PET-OMAD-S (machine-learned potential) gives a V(C)^0 center (next to 6 Ti) in Ti2MoC2Si in P63mc, No. 186 (48-atom cell, chemical potentials of the pure elements) a formation energy of 2.07 eV.
DFT-PBEsol predicts that a neutral Cd vacancy (site 4 of 4) in Cd4S3Se in Pm (32-atom cell, from the pure elements) has a formation energy of 3.84 eV.
DFT (LDA) predicts that a Te(S)^0 center in SnGe2STe2 in P3m1, No. 156 (24-atom cell, chemical potentials of the pure elements) (remark: doubtful: it includes the strain energy of another functional's geometry) has a formation energy of 0.58 eV.
SG4 predicts that a V(Ga)^0 center in TiIr4Zn2Ga in P4/mmm, No. 123 (32-atom cell, chemical potentials of the pure elements) (remark: doubtful: it includes the strain energy of another functional's geometry) has a formation energy of 3.96 eV.
hybrid DFT (HSE06) gives a V(Nb)^0 center (4-fold site) in Nb5Si2P in Fmmm, No. 69 (32-atom cell, chemical potentials of the pure elements) (remark: doubtful: it includes the strain energy of another functional's geometry) a formation energy of 2.22 eV.
AM05 predicts that a S(Cu)^0 center in Cu3PS4 in P-43m, No. 215 (32-atom cell, chemical potentials of the pure elements) (remark: doubtful: it includes the strain energy of another functional's geometry) has a formation energy of 1.72 eV.
DFT-PBEsol gives a neutral Mg vacancy in MgRh2Si in Cmcm (24-atom cell, from the pure elements) a formation energy of 2.85 eV.
r²SCAN+D3(BJ) predicts that a V(Au)^0 center in LaAuSTe in Pbcm, No. 57 (32-atom cell, chemical potentials of the pure elements) has a formation energy of 0.55 eV.
r²SCAN+rVV10 predicts that a V(Se)^0 center (site 1 of 2) in TiMoSeTe3 in P3m1, No. 156 (36-atom cell, chemical potentials of the pure elements) has a formation energy of 2.99 eV.
HSE06+D3(BJ) gives a Sb(S)^0 center (next to 1 H) in HSbS2 in P-1, No. 2 (32-atom cell, chemical potentials of the pure elements) (remark: doubtful: it includes the strain energy of another functional's geometry) a formation energy of 2.18 eV.
DFT-PBEsol predicts that a neutral O vacancy (site 5 of 8) in SrTi2O5 in C2 (48-atom cell, from the pure elements) (remark: doubtful: the cell isn't fully relaxed) has a formation energy of 5.57 eV.
DFT (r2SCAN) predicts that a V(Y)^0 center in Y2AuZn7 in P-4m2, No. 115 (30-atom cell, chemical potentials of the pure elements) has a formation energy of 3.62 eV.
DFT (r2SCAN) gives a C(i)^0 center in Mg14NiSn in P-6m2, No. 187 (32-atom cell, chemical potentials of the pure elements) (remark: doubtful: the cells may differ in a second way, such as a distortion that only some of them made, so their differences needn't come from the stated change) a formation energy of 0.70 eV.
optPBE-vdW gives a V(N)^0 center in Hf3MnN in Cmcm, No. 63 (30-atom cell, chemical potentials of the pure elements) (remark: doubtful: it includes the strain energy of another functional's geometry) a formation energy of 3.83 eV.
BEEF-vdW gives an Al(Co)^0 center (next to 4 Al, 4 Co and 4 Ni) in RhCo6Ni2Al3 in Fmmm, No. 69 (36-atom cell, chemical potentials of the pure elements) (remark: doubtful: it includes the strain energy of another functional's geometry) a formation energy of -0.71 eV.
SevenNet-l3i5 (machine-learned potential) predicts that a neutral Al vacancy (10-fold site) in SrAl in Cmcm (32-atom cell, Al-rich) has a formation energy of 0.71 eV.